First-principles data

| Formula | Symmetry | Case | Method | Result |
|---|---|---|---|---|
| FeCo2NiB2 | Cm | +1% biaxial strain in the (010) plane | PET-OMat-S (machine-learned potential) | strain-induced change in total energy 2.297 meV atom⁻¹; mean in-plane normal stress in the tension-positive convention 4.091 GPa |
| Ba2TiSnO6 (barium titanium tin oxide) | Amm2 | -1% strain applied along the [001] axis | PBE | strain-induced change in total energy 0.876 meV atom⁻¹; σ_uniaxial (tensile > 0) -1.769 GPa |
| In2GaAlSb4 (indium gallium aluminum antimonide) | P-4m2 | +3% strain applied along the [001] axis | MACE-MPA-0 (machine-learned potential) | strain-induced change in total energy 3.278 meV atom⁻¹; σ_uniaxial (tensile > 0) 1.105 GPa |
| Ge3Si | Cm | +2.25% shear strain between [001] and [010] | Tersoff (force field) | strain-induced change in total energy 2.350 meV atom⁻¹; shear stress 1.528 GPa |